First-principles data

Q: What does r2SCAN meta-GGA give for B at the (11-23)[1-100] symmetric tilt grain boundary in hcp Ru (substituting for Ru on the boundary plane, one solute atom per 0.83 nm²) (remark: this method missed its lab check; the solute relaxes over 1 Å off that site)?
A: The segregation energy with respect to the interstitial solute in bulk Ru (negative if bound) is -0.79 eV.